According to the study of a defect (r²SCAN, against HSE06's band edges), In on Si's site in Bi12SiO20 (I23) has a formation energy of the defect with the Fermi level at mid-gap, under growth conditions that favour it of 0.45 eV.
According to the study of a defect (r²SCAN+rVV10, against HSE06's band edges), Cl incorporated on the S sublattice in cubic Hg₃ZnS₄ (P-43m, no. 215) has a formation energy of the defect with the Fermi level at mid-gap, under growth conditions that favour it of -0.22 eV.
At the the study of a defect (r²SCAN, against HSE06's band edges) level, a Li interstitial defect in CoSb2-type IrN₂ shows a formation energy of the defect with the Fermi level at mid-gap, under growth conditions that favour it of 2.21 eV and a ΔEf of the interstitial (EF at mid-gap, μ of the pure element) of 1.31 eV.
According to the study of a defect (r²SCAN, against HSE06's band edges), a Cl interstitial defect in cubic Ag₃Ge₅P₆ (I-43m, no. 217) has a formation energy of the defect with the Fermi level at mid-gap, under growth conditions that favour it of 2.15 eV and a ΔEf of the interstitial (EF at mid-gap, μ of the pure element) of 0.61 eV.
At the the study of a defect (r²SCAN+rVV10, against HSE06's band edges) level, Sb on Te's site in Hg2BeTe3 (Cmc21) shows a formation energy of the defect with the Fermi level at mid-gap, under growth conditions that favour it of 0.60 eV and a mid-gap defect formation energy minimised over sites and allowed chemical potentials of 0.47 eV.
According to the study of a defect (r²SCAN+rVV10, against HSE06's band edges), a Br interstitial defect in rhombohedral TiS₂ (R-3m, no. 166) has a formation energy of the defect with the Fermi level at mid-gap, under growth conditions that favour it of 2.22 eV and a ΔEf of the interstitial (EF at mid-gap, μ of the pure element) of 1.14 eV.
At the the study of a defect (r²SCAN+rVV10, against HSE06's band edges) level, interstitial Cl in In2Te5(I) (Cc) shows a formation energy of the defect with the Fermi level at mid-gap, under growth conditions that favour it of 1.22 eV and a ΔEf of the interstitial (EF at mid-gap, μ of the pure element) of -0.37 eV.
According to the study of a defect (r²SCAN+rVV10, against HSE06's band edges), Cr incorporated on the In sublattice in rhombohedral ZnInAsSe (R3m, no. 160) has a formation energy of the defect with the Fermi level at mid-gap, under growth conditions that favour it of 0.99 eV.
At the the study of a defect (r²SCAN, against HSE06's band edges) level, K on Ga's site in zinc-blende GaAs (F-43m) shows a formation energy of the defect with the Fermi level at mid-gap, under growth conditions that favour it of 3.69 eV.
According to the study of a defect (r²SCAN, against HSE06's band edges), Ge incorporated on the N sublattice in wurtzite AlN (P6₃mc, no. 186) has a formation energy of the defect with the Fermi level at mid-gap, under growth conditions that favour it of 5.89 eV.
According to the study of a defect (r²SCAN, against HSE06's band edges), a H interstitial defect in monoclinic Li₂Ga₂TeSe₃ (C2, no. 5) has a formation energy of the defect with the Fermi level at mid-gap, under growth conditions that favour it of 1.94 eV.
According to the study of a defect (r²SCAN, against HSE06's band edges), interstitial Zn in post-perovskite MgGeO3 (Cmcm) has a formation energy of the defect with the Fermi level at mid-gap, under growth conditions that favour it of 3.95 eV and a ΔEf of the interstitial (EF at mid-gap, μ of the pure element) of 3.17 eV.